clean Si0.5Ge0.5(100)-p(2×2) with buckled dimers, C atom (bonded to H, 2 C and O) of intact adsorbed iPrOH, at a coverage of 0.82/nm² by r²SCAN on r²SCAN+rVV10 geometries (remark: one random arrangement of the alloy) -> C Bader charge (ground state) 0.31 e
amorphous ternary oxide containing indium and gallium in a mole ratio of 3 to 1, O atom (bonded to 4 In; 2.83 Å from the defect) at interstitial H (charge -1; as H on metal; nearest metals In at 1.9 Å, In at 2.0 Å, Ga at 2.7 Å, In at 3.2 Å and In at 3.2 Å) by r²SCAN (remark: not checked against measurements; a learned potential made the glass; usually not the lowest form at this charge; includes a lasting rearrangement of the glass; without the cell's charged background, about 0.2 eV higher per unit of positive charge; with the core hole its sign may differ) -> initial-state O 1s core-level shift (CLS) from the mean O binding energy in the defect-free film 0.40 eV, initial-state O 1s core-level shift (CLS) from the same atom's binding energy in the pristine structure 0.03 eV